formula; space group; theory; result
Co5Nb4Sb5; I-4; r²SCAN; "density of states effective mass for electrons 4.8 m₀; effective density of states for electrons at T = 300 K 2.6e+20 per cm³; energy separation to the next conduction band 0.01 eV; hole effective mass m_h* 2.9 m₀; hole DOS effective mass 8.0 m₀; valence-band effective DOS at 300 K 5.7e+20 per cm³"
Mo2VCsO8; P-3m1; r2SCAN+U; average on-site plus induced spin moment μ_s per V 2 μB